DFT results

1. Mg5SbZn3S9 (space group P1, No. 1), middle pair: r²SCAN (remark: doubtful: the cell, or its vacuum, may be too small for this result) interaction energy of the pair (negative for attraction) -0.183 eV
2. Mg3Pb12Te2S10Se3 (space group P1, No. 1), large pair separation: MACE-MPA-0 (machine-learned potential) interaction energy of the pair (negative for attraction) -0.022 eV
3. Ta3Mo3S5NSe6, sheet, closely spaced dopants: GGA-PBEsol (remark: doubtful: the reference from which the result counts may be unsound) interaction energy of the pair (negative for attraction) -0.575 eV
4. Y11ScPd2Ni2 (space group P1, No. 1), closely spaced dopants: r²SCAN interaction energy of the pair (negative for attraction) -0.072 eV
5. Ca3Ta3WN7Cl (space group Cm), middle pair: GGA-PBEsol (remark: doubtful: the cells may differ in a second way, such as a distortion that only some of them made, so their differences needn't come from the stated change) interaction energy of the pair (negative for attraction) -2.958 eV
6. Cs6Na3Ir3O2Cl16 (space group P-1, No. 2), large pair separation: LC-ωPBE (remark: doubtful: it includes the strain energy of another functional's geometry) interaction energy of the pair (negative for attraction) -0.047 eV
7. Ti4Ta4C7N (space group I-42m), middle pair: r²SCAN (remark: doubtful) interaction energy of the pair (negative for attraction) 0.156 eV
8. BeAl6P2As5 (space group C2, No. 5), closely spaced dopants: GGA-PBEsol (remark: doubtful: the cell, or its vacuum, may be too small for this result) interaction energy of the pair (negative for attraction) 0.064 eV
9. In3Ga21Te10Br2S12 (space group P31m, No. 157), middle pair: r2SCAN+D3(BJ) (remark: doubtful: it includes the strain energy of another functional's geometry) interaction energy of the pair (negative for attraction) 0.188 eV
10. Pb4O7Br (space group C2/m), far pair: LDA (remark: doubtful: it includes the strain energy of another functional's geometry) interaction energy of the pair (negative for attraction) -0.598 eV
11. NbGa5Se9 (space group P1, No. 1), closely spaced dopants: MACE-MPA-0+D3(BJ) (machine-learned potential) interaction energy of the pair (negative for attraction) -0.105 eV
12. In9Ga3SbSe11 (space group P-62m, No. 189), middle pair: LDA (remark: doubtful: it includes the strain energy of another functional's geometry) interaction energy of the pair (negative for attraction) -0.094 eV
13. HfZr7S4 (space group Cmc21), far pair: LDA (remark: doubtful: it includes the strain energy of another functional's geometry) interaction energy of the pair (negative for attraction) -0.005 eV
14. Hf2Pd2Te7Cl (space group C2/m), close pair: optB88-vdW (remark: doubtful: it includes the strain energy of another functional's geometry) interaction energy of the pair (negative for attraction) -0.114 eV
15. Ti7BiGa4N4 (space group P-6m2, No. 187), middle pair: PET-OMAD-S (machine-learned potential) interaction energy of the pair (negative for attraction) -0.381 eV
16. Ir3Rh15Al16Ga2 (space group C2/m), close pair: SG4 (remark: doubtful: it includes the strain energy of another functional's geometry) interaction energy of the pair (negative for attraction) 0.002 eV
17. W8Ge2GaSi13 (space group Imm2, No. 44), large pair separation: GGA-PBEsol (remark: doubtful: the reference from which the result counts may be unsound) interaction energy of the pair (negative for attraction) 0.282 eV
18. Mg25Sn2Te27 (space group Cm, No. 8), closely spaced dopants: LDA (remark: doubtful: it includes the strain energy of another functional's geometry) interaction energy of the pair (negative for attraction) -0.033 eV
19. Ag4Hg2Ge2PS7 (space group C2, No. 5), middle pair: GGA-PBEsol interaction energy of the pair (negative for attraction) 0.018 eV
20. Nb9Pd25Au2 (space group C2), far pair: GGA-PBEsol (remark: doubtful: the reference from which the result counts may be unsound) interaction energy of the pair (negative for attraction) 0.065 eV
21. Zn8AgSe9 (space group Cm, No. 8), middle pair: GGA-PBEsol (remark: doubtful) interaction energy of the pair (negative for attraction) -0.047 eV
22. Ca2Rh2In7Sn (space group Pmm2, No. 25), middle pair: r²SCAN (remark: doubtful: the cell, or its vacuum, may be too small for this result) interaction energy of the pair (negative for attraction) 0.168 eV
23. Ta4B7P (space group P6/mmm, No. 191), large pair separation: HISS (remark: doubtful: it includes the strain energy of another functional's geometry) interaction energy of the pair (negative for attraction) -1.457 eV
24. ErPb7S8 (space group I4/mmm, No. 139), large pair separation: GGA-PBEsol interaction energy of the pair (negative for attraction) -0.042 eV
25. In3Ga6As8Te (space group Cm), close pair: HSE (remark: doubtful: it includes the strain energy of another functional's geometry) interaction energy of the pair (negative for attraction) 0.196 eV
26. FeW7B4 (space group C2/m, No. 12), closely spaced dopants: SevenNet-0 (machine-learned potential) interaction energy of the pair (negative for attraction) 0.142 eV
27. Cd4Zn3SeS6 (space group C2, No. 5), closely spaced dopants: r²SCAN interaction energy of the pair (negative for attraction) -0.014 eV
28. Y2Nb16C9 (space group C2/m), close pair: PET-OMat-S (machine-learned potential) interaction energy of the pair (negative for attraction) -0.075 eV
29. Ca7Mg2SN5 (space group P1), middle pair: HSE (remark: doubtful: the reference from which the result counts may be unsound) interaction energy of the pair (negative for attraction) 0.560 eV
30. Hf4Zn5GaAl6 (space group Fmmm), middle pair: PET-OMAD-S (machine-learned potential) interaction energy of the pair (negative for attraction) 0.036 eV
31. LuGaB2O5N (space group P1), close pair: HISS (remark: doubtful: it includes the strain energy of another functional's geometry) interaction energy of the pair (negative for attraction) -0.156 eV
32. Au8Cu7Mo (space group Cmmm, No. 65), large pair separation: r²SCAN (remark: doubtful) interaction energy of the pair (negative for attraction) -0.165 eV